Simulation summary

At the r²SCAN level, trigonal W3Se4Te2 (P-3m1) shows a density of states within about 0.2 eV of the Fermi level of 0.281 states/eV per atom.